- 1L-WSe2, recoil ejection of Se from the surface, θ = 50° from the outward normal, φ random over open azimuths, highest atom Se with 3 Se-W surface bonds, ER = 7.022 eV, 1.51 nm² cell, T = 0 K, one trajectory: r2SCAN molecular dynamics Se kinetic energy perpendicular to the surface at 21.75 fs 1.84 eV, Se kinetic energy perpendicular to the surface at 52.2 fs 0.83 eV, Se kinetic energy perpendicular to the surface at 91.16 fs 0.67 eV, Se kinetic energy perpendicular to the surface at 127.16 fs 0.57 eV, Se kinetic energy perpendicular to the surface at 175.16 fs 0.50 eV, Se kinetic energy perpendicular to the surface at 217.16 fs 0.44 eV